Computed values

MgPd8Sr3 (space group R3m) by r²SCAN → ⟨q_Bader⟩(Sr) 1.33 e, ⟨q_Bader⟩(Mg) 1.49 e, ⟨q_Bader⟩(Pd) -0.68 e
GaMg2 (space group P-62m) by r²SCAN → ⟨q_Bader⟩(Mg) 1.46 e, ⟨q_Bader⟩(Ga) -2.92 e
Ga4La3Mg7 (space group C2/m) by r²SCAN → ⟨q_Bader⟩(La) 1.24 e, ⟨q_Bader⟩(Mg) 1.07 e, ⟨q_Bader⟩(Ga) -2.80 e
As3Ba2Cd2 (space group C2/m) by r2SCAN+rVV10 → ⟨q_Bader⟩(Ba) 1.32 e, ⟨q_Bader⟩(Cd) 0.41 e, ⟨q_Bader⟩(As) -1.16 e
MnIn2Ti2S6 (space group C2/m) by r²SCAN → ⟨q_Bader⟩(Mn) 1.29 e, ⟨q_Bader⟩(In) 0.80 e, ⟨q_Bader⟩(Ti) 1.84 e, ⟨q_Bader⟩(S) -1.10 e
As2O6Pd (space group Pmna) by r²SCAN → ⟨q_Bader⟩(Pd) 1.01 e, ⟨q_Bader⟩(As) 2.79 e, ⟨q_Bader⟩(O) -1.10 e
C7H7NO3S (space group P-1) by r2SCAN+rVV10 → ⟨q_Bader⟩(C) -0.02 e, ⟨q_Bader⟩(H) 0.11 e, ⟨q_Bader⟩(O) -0.78 e, ⟨q_Bader⟩(N) 0.36 e, ⟨q_Bader⟩(S) 1.36 e
Au2Sn2Sr (space group I4/mmm) by r²SCAN → ⟨q_Bader⟩(Sr) 1.46 e, ⟨q_Bader⟩(Au) -0.88 e, ⟨q_Bader⟩(Sn) 0.15 e
Sc3Sn (space group P63/mmc) by r²SCAN → ⟨q_Bader⟩(Sc) 0.82 e, ⟨q_Bader⟩(Sn) -2.47 e
BiCs2O6Pa (space group Fm-3m) by r²SCAN → ⟨q_Bader⟩(Cs) 0.83 e, ⟨q_Bader⟩(Bi) 2.51 e, ⟨q_Bader⟩(Pa) 2.94 e, ⟨q_Bader⟩(O) -1.19 e
MgNi7B3 (space group I41/amd) by r²SCAN → ⟨q_Bader⟩(Mg) 1.63 e, ⟨q_Bader⟩(Ni) -0.10 e, ⟨q_Bader⟩(B) -0.31 e
S8Ta4Zn (space group F-43m) by r²SCAN → ⟨q_Bader⟩(Zn) 0.97 e, ⟨q_Bader⟩(Ta) 1.82 e, ⟨q_Bader⟩(S) -1.03 e
Ga2InPd2Sr (space group P-3m1) by r²SCAN → ⟨q_Bader⟩(Sr) 1.42 e, ⟨q_Bader⟩(Pd) -0.90 e, ⟨q_Bader⟩(In) 0.50 e, ⟨q_Bader⟩(Ga) -0.06 e
Ag3AuSc4 (space group P4/mmm) by r²SCAN → ⟨q_Bader⟩(Sc) 1.58 e, ⟨q_Bader⟩(Ag) -1.51 e, ⟨q_Bader⟩(Au) -1.79 e
La5Sn3O (space group I4/mcm) by r²SCAN → ⟨q_Bader⟩(La) 1.40 e, ⟨q_Bader⟩(Sn) -1.87 e, ⟨q_Bader⟩(O) -1.40 e
Cl8Fe3 (space group C2/m) by r2SCAN+U+rVV10 → ⟨q_Bader⟩(Fe) 1.52 e, ⟨q_Bader⟩(Cl) -0.57 e
CoIr2V (space group P4/mmm) by r²SCAN → ⟨q_Bader⟩(V) 1.35 e, ⟨q_Bader⟩(Co) 0.21 e, ⟨q_Bader⟩(Ir) -0.78 e
AuPt8 (space group Immm) by r²SCAN → ⟨q_Bader⟩(Pt) -0.01 e, ⟨q_Bader⟩(Au) 0.05 e
ordered Mg0.6Zn0.4 (space group P42/mnm) by r²SCAN → ⟨q_Bader⟩(Mg) 1.37 e, ⟨q_Bader⟩(Zn) -2.06 e
Cl9LiMn2Tl3 (space group P-3m1) by r2SCAN+U → ⟨q_Bader⟩(Li) 0.92 e, ⟨q_Bader⟩(Tl) 0.81 e, ⟨q_Bader⟩(Mn) 1.54 e, ⟨q_Bader⟩(Cl) -0.71 e
GaSbTi6 (space group Pm-3) by r²SCAN → ⟨q_Bader⟩(Ti) 0.59 e, ⟨q_Bader⟩(Ga) -1.71 e, ⟨q_Bader⟩(Sb) -1.82 e
α-BeI2 (space group Ibam) by r2SCAN+rVV10 → ⟨q_Bader⟩(Be) 1.62 e, ⟨q_Bader⟩(I) -0.81 e
Br6CsW (space group R3m) by r2SCAN+U+rVV10 → ⟨q_Bader⟩(Cs) 0.86 e, ⟨q_Bader⟩(W) 2.03 e, ⟨q_Bader⟩(Br) -0.48 e
AuMg6Pt (space group R-3m) by r²SCAN → ⟨q_Bader⟩(Mg) 1.47 e, ⟨q_Bader⟩(Pt) -4.78 e, ⟨q_Bader⟩(Au) -4.05 e
C10H13ClN3O3P (space group P-1) by r2SCAN+rVV10 → ⟨q_Bader⟩(C) 0.35 e, ⟨q_Bader⟩(H) 0.09 e, ⟨q_Bader⟩(P) 3.69 e, ⟨q_Bader⟩(O) -1.43 e, ⟨q_Bader⟩(N) -1.32 e, ⟨q_Bader⟩(Cl) -0.21 e
CaSe4Y2 (space group Cmcm) by r2SCAN+rVV10 → ⟨q_Bader⟩(Ca) 1.53 e, ⟨q_Bader⟩(Y) 1.97 e, ⟨q_Bader⟩(Se) -1.37 e
LaNi3 (space group R-3m) by r²SCAN → ⟨q_Bader⟩(La) 1.42 e, ⟨q_Bader⟩(Ni) -0.47 e
CoMoP (space group P21/m) by r²SCAN → ⟨q_Bader⟩(Mo) 0.82 e, ⟨q_Bader⟩(Co) -0.02 e, ⟨q_Bader⟩(P) -0.81 e
Ca3Au4Zn7 (space group C2/m) by r²SCAN → ⟨q_Bader⟩(Ca) 1.42 e, ⟨q_Bader⟩(Au) -1.20 e, ⟨q_Bader⟩(Zn) 0.08 e
Br7RbSr3 (space group C2/m) by r2SCAN+rVV10 → ⟨q_Bader⟩(Rb) 0.87 e, ⟨q_Bader⟩(Sr) 1.59 e, ⟨q_Bader⟩(Br) -0.81 e
HfLa2P4Y (space group P2/m) by r²SCAN → ⟨q_Bader⟩(La) 1.62 e, ⟨q_Bader⟩(Y) 1.82 e, ⟨q_Bader⟩(Hf) 1.93 e, ⟨q_Bader⟩(P) -1.75 e
Cl3CuK2 (space group Pnma) by r2SCAN+rVV10 → ⟨q_Bader⟩(K) 0.85 e, ⟨q_Bader⟩(Cu) 0.60 e, ⟨q_Bader⟩(Cl) -0.76 e